DFT results

We ran DFT-PBEsol on H3KNb [No. 221] (under biaxial strain of -2% in the (111) plane) and found that its E_strain is 5.220 meV atom⁻¹ and its average in-plane stress (tensile positive) is -3.060 GPa.
We ran RPBE on hexagonal Na3Sb [No. 194] (under biaxial strain of +1.6% in the (0001) plane) and found that its E_strain is 1.587 meV atom⁻¹ and its average in-plane stress (tensile positive) is 0.751 GPa.
When a 2D sheet of MoS6W2 (+1.6% in-plane uniaxial strain perpendicular to the shortest lattice vector) is calculated with Stillinger-Weber (force field), the E_strain is 2.525 meV atom⁻¹ and the uniaxial stress (tension positive) is 1.779 N/m.
We ran BKS (force field) on SiO2 [Fddd] (-0.5% biaxial strain in the (001) plane) and found that its E_strain is 0.306 meV atom⁻¹ and its average in-plane stress (tensile positive) is -0.708 GPa.
When ordered Hf0.5Ti0.5Si2 [No. 38] (ε_[100] = -1.2%, uniaxial) is calculated with PET-OMat-S (machine-learned potential), the E_strain is 1.469 meV atom⁻¹ and the σ_uniaxial (tensile > 0) is -2.517 GPa.
We ran DFT-PBEsol on Sn3Si5 [Cmm2] (+2% uniaxial strain along [100]) and found that its E_strain is 2.981 meV atom⁻¹ and its σ_uniaxial (tensile > 0) is 1.983 GPa.
We ran PBE+D3 on N2SiZn [No. 156] (under biaxial strain of +3.6% in the (0001) plane) and found that its E_strain is 30.76 meV atom⁻¹ and its average in-plane stress (tensile positive) is 12.26 GPa.
When BaCu3O4 [No. 65] (strained +1.2% in shear between [100] and [001]) is calculated with SevenNet-l3i5 (machine-learned potential), the E_strain is 0.138 meV atom⁻¹ and the shear stress is 0.237 GPa.
We ran EAM (force field) on AgCu4 [No. 12] (under biaxial strain of -1% in the (100) plane) and found that its E_strain is 1.507 meV atom⁻¹ and its average in-plane stress (tensile positive) is -1.886 GPa.
We ran DFT-PBEsol on SSn3Te2 [No. 164] (ε_[0001] = +1%, uniaxial) and found that its E_strain is 0.392 meV atom⁻¹ and its σ_uniaxial (tensile > 0) is 0.454 GPa.
When ordered NaTa0.5Nb0.5O3 [No. 146] ((0001)-plane biaxial strain: +2%, cell clamped out of plane) is calculated with MACE-MPA-0 (machine-learned potential), the E_strain is 7.703 meV atom⁻¹ and the average in-plane stress (tensile positive) is 4.608 GPa.
We ran PET-OMAD-S (machine-learned potential) on dyscrasite (Ag3Sb) [No. 25] (under biaxial strain of +1.5% in the (001) plane) and found that its E_strain is 1.945 meV atom⁻¹ and its average in-plane stress (tensile positive) is 1.073 GPa.